First-principles data

At the hybrid DFT (HSE06) level, AsCsMn₄S₃ (space group Cmcm) shows an atomic volume of 30.1 Å³/atom. At the DFT (r2SCAN) level, AuMn₅Pd₂ (space group P4/mmm) shows an atomic volume of 15.2 Å³/atom. At the r2SCAN+rVV10 level, NiCO₃·5H₂O (space group P1) shows an atomic volume of 8.0 Å³/atom. At the r2SCAN+rVV10 level, In₂O₅Sn (space group Cc) shows an atomic volume of 12.8 Å³/atom. According to DFT (r2SCAN), Cr2Ga3Si (space group Cmce) has an atomic volume of 15.0 Å³/atom. At the r2SCAN+U level, O₆Ru₂V (space group P4̄2₁m) shows an atomic volume of 10.3 Å³/atom. At the r2SCAN+rVV10 level, Nb₃S₄ (space group P6₃mc) shows an atomic volume of 17.7 Å³/atom. According to DFT (r2SCAN), In₂O₅Si (space group Pbcm) has an atomic volume of 14.5 Å³/atom.